Ni5AlSe2 (space group I4/mmm), sheet, 3-layer by HISS → vacuum work function 5.2 eV
InGa4AlP6 (space group Pmm2), neutral aluminum antisite on the gallium site (site 4 of 4), 24-atom supercell, referenced to the pure elements by DFT (PBEsol) → formation energy E_f -0.3 eV
ordered LaRh2Ge1.5Si0.5 (space group P-4m2), neutral germanium vacancy defect (4-fold site), 40-atom supercell, referenced to the pure elements by hybrid DFT (HSE06) (remark: doubtful: it includes the strain energy of another functional's geometry) → formation energy E_f 1.8 eV
α-P3N5 (space group C2/c) by hybrid DFT (HSE06) → calculated widest band gap in the vicinity of the Fermi level 5.056 eV, calculated energy of the lowest unoccupied state relative to the highest occupied state 5.056 eV; vs experimental value: P3N5 (amorphous): optical gap 5.1 eV (film, approximate value)
ScIrBi (space group F-43m), (110) face, 9.0 Å slab by vdW-DF3-opt1 → calculated electronic band gap 0.0 eV
Mg2Cd3HgTe6 (space group P-4m2), neutral cadmium antisite on the tellurium site (site 2 of 3), 24-atom supercell, referenced to the pure elements by hybrid DFT (HSE06) (remark: doubtful: it includes the strain energy of another functional's geometry) → formation energy E_f 4.1 eV
Ni3In4 (space group C2/m), (110) face, 3.9 Å slab by DFT (r2SCAN) → vacuum work function 3.8 eV
HfPd9Zn2 (space group P4/mmm), copper replacing palladium (site 3 of 4), sublattice concentration 1/18 by DFT (r2SCAN) → a-axis length 3.959 Å, length of lattice vector c 11.37 Å, ⟨dNN⟩ (dopant site, 12-fold coordination) 2.708 Å, volume change per atom -0.929 %
RbTbS2 (space group R-3m) by hybrid DFT (HSE06) → calculated electronic band gap 3.3 eV
Ga6P2As3Sb (space group Cm), (010) face, 17.9 Å slab by mBEEF → calculated electronic band gap 1.2 eV
MnRuFeAl (space group R3m), neutral manganese vacancy defect, 32-atom supercell by DFT (PBEsol) → mean outward NN displacement Δr around the defect -0.023 Å, maximum atomic displacement in the host lattice 0.072 Å
Ca3Bi2Sb (space group P63/mcm), (10-10) face, 14.3 Å slab by DFT (PBEsol) → calculated electronic band gap 0.0 eV
FeCo3PtNi3 (space group R-3m), aluminum replacing iron, sublattice concentration 1/4 by PBEsol+DMFT → largest paramagnetic-state d-shell local moment at long times 2.624 μB, max. d-shell μ_inst 2.819 μB
V2Ru (space group I4/mmm), osmium replacing ruthenium, sublattice concentration 1/9 by hybrid DFT (HSE06) (remark: doubtful: it includes the strain energy of another functional's geometry) → substitution energy -0.1 eV
Li2HgHF6 (space group C2/m), (100) surface, 8.4 Å film by PET-MAD-S 1.6 (machine-learned potential) → surface formation energy 0.3 J/m2
MgZn2Te3 (space group I-4m2), (100) face, 6.5 Å slab by DFT (PBEsol) → electron affinity (EA) 3.7 eV
Cu2MnGaSe4 (space group I-42m), Si substituting for Ga, 1 in 4 by DFT (r2SCAN) (remark: doubtful: it includes the strain energy of another functional's geometry) → substitution energy 0.5 eV
K2Cd2STe2 (space group C2/m), chlorine replacing sulfur, sublattice concentration 1/4 by hybrid DFT (HSE06) → calculated widest band gap in the vicinity of the Fermi level 2.223 eV, calculated energy of the lowest unoccupied state relative to the highest occupied state 0.000 eV
Bi2S2Te (space group R3m), sheet, 1L nanosheet by sX-LDA (remark: doubtful) → valence band maximum below the vacuum level 6.8 eV
Nb3WMo8 (space group Immm), (001) face, 9.5 Å slab by MACE-MPA-0 (machine-learned potential) → surface formation energy 3.5 J/m2
NbMo3As6 (space group Cm) by DFT (r2SCAN) → formation energy per atom -0.4 eV atom⁻¹
W2RuNi (space group I4/mmm), (100) face, 7.6 Å slab by DFT (r2SCAN) → mean NN distance 2.595 Å, height difference between the highest and lowest nuclei in the film 5.608 Å, minimum atomic pair distance r_min 2.576 Å
Cu2CdSnTe4 (space group I-42m), calcium replacing copper, sublattice concentration 1/8 by DFT (LDA) → calculated widest band gap in the vicinity of the Fermi level 0.408 eV, calculated energy of the lowest unoccupied state relative to the highest occupied state 0.000 eV
WAlO4 (space group C2/m), bromine replacing oxygen (site 2 of 3), sublattice concentration 1/24 by DFT (r2SCAN) (remark: doubtful: two programs disagree under PBEsol) → total magnetization of the cell 1 μB